Calculated properties

In3SbP3As in Amm2, No. 38 by HSE06 hybrid DFT -> shear modulus (Hill average) 27.75 GPa, Young's modulus (Hill average) 69.93 GPa, Poisson's ratio (Hill average) 0.260, longitudinal speed of sound in a polycrystal 4.091 km/s, transverse speed of sound in a polycrystal 2.329 km/s, elastic Debye temperature 261.1 K
TaRu2Al in I-4m2, No. 119 by r2SCAN meta-GGA -> resistivity times mean free path, ρλ (in the basal plane) 13.03 10⁻¹⁶ Ω m², resistivity times mean free path, ρλ (along c) 11.11 10⁻¹⁶ Ω m²
MgZr3Pt2AgAl2 in Amm2, No. 38 by PET-OMat-S (machine-learned potential) -> bulk modulus 124 GPa
AuPbCl3 in Pm, No. 6 by DFT (PBEsol) -> formation energy -0.70 eV/atom
ScZn2GaAl in Imm2, on the lattice of LaZn2GaAl by r2SCAN meta-GGA (remark: without LO-TO splitting) -> highest zone-center phonon frequency 243 cm-1
BaCaZnTe3 in Cmcm, No. 63 by DFT (PBEsol) -> static dielectric constant 14.7
Mg2Hg3STe4 in R3m by HLE17 (remark: doubtful: the gap is so narrow that the bands may be inverted) -> hole mass (harmonic mean over directions) 0.182 m_e
Sr2AgAuO4 in C2/m, No. 12, +1% (100) biaxial strain by HSE06 hybrid DFT -> volume 15.9 Å³/atom
LaGd2Al3Te6 in P1 by TPSSh (remark: doubtful: it includes the strain energy of another functional's geometry) -> energy of mixing from LaAlTe2 and GdAlTe2 in the Pm structure 3.627 meV/atom
AgAl3As2Te2 in P-4m2 by PBEsol+D3(BJ) -> formation energy -0.25 eV/atom
Al2Ga2N2PAs in Fmm2, No. 42 by DFT-LDA -> density of states within about 0.4 eV of the Fermi level 0.145 states/eV per atom
Zr2VMn in R-3m by PBEsol+DMFT -> largest lasting moment of a d shell in the paramagnet 2.031 μB, largest instantaneous moment of a d shell 2.599 μB
Ba2ZnO2I2 in C2/m by PET-MAD-S 1.6 (machine-learned potential) -> volume 27.9 Å³/atom
W2TiSiC4 in P3m1, No. 156, under biaxial strain of +2% in the (0001) plane, other dimensions fixed by HSE06 hybrid DFT -> lowest optical phonon at the zone centre (negative if imaginary) 58.16 cm⁻¹
PbSnSSe in P2/m, No. 10 by SOGGA (remark: without LO-TO splitting) -> highest zone-center phonon frequency 205 cm-1
Hf2ZrPb3 in Cmmm, No. 65 by HSE06 hybrid DFT (remark: without LO-TO splitting) -> highest zone-center phonon frequency 200 cm-1
SrAgSi3 in I4mm, No. 107 by rSCAN -> calculated band gap 0.00 eV
Cs2V2Br5Cl in Amm2, No. 38 by PBEsol+SOC (remark: not the ground state) -> net magnetic moment 0.60 μB/atom
GeSnSTe in C2/m, No. 12 by HISS -> calculated band gap 0.17 eV
HfV5 in P-3m1, No. 164, same cell size and shape as NbV5 by r2SCAN meta-GGA -> resistivity times mean free path, ρλ (along c) 6.867 10⁻¹⁶ Ω m²
KLa2RuO6 in C2/m, No. 12 by TASK (remark: not the ground state) -> mean electron effective mass 1.38 m_e
Li2BaS2 in I4/mmm, No. 139 by DFT (PBEsol) -> volume 19.6 Å³/atom
CePdBi in P63/mmc, on the lattice of CePdSb by HISS -> net magnetic moment 0.34 μB/atom
InGa2Al2P5 in R3m, No. 160 by PET-OMat-S (machine-learned potential) -> volume 21.9 Å³/atom
TiAs2O6F2 in P-3, No. 147 by rVV10 (remark: doubtful) -> hole mass (harmonic mean over directions) 3.875 m_e
NaLiCdTiO4 in I-4, No. 82 by r2SCAN meta-GGA -> calculated band gap 3.38 eV
Sc5C3N in P6_3mc, No. 186 by DFT-LDA (remark: doubtful: the gap is so narrow that the bands may be crossed or inverted) -> calculated smallest direct gap 0.016 eV
ZrCdNAs in R-3m by TM -> density of states within about 0.2 eV of the Fermi level 0.167 states/eV per atom
Hg2Ga2Se3Te in R3m by HSE06+D3(BJ) -> calculated band gap 0.43 eV
Ca2SrBr6 in P-62m, No. 189 by HSE06 hybrid DFT -> calculated band gap 5.03 eV
Ni5Ge in Cmmm, No. 65 by r2SCAN meta-GGA -> volume 10.9 Å³/atom
HgAl4Sb4S in R3m, No. 160 by DFT (PBEsol) -> hole mass (harmonic mean over directions) 0.154 m_e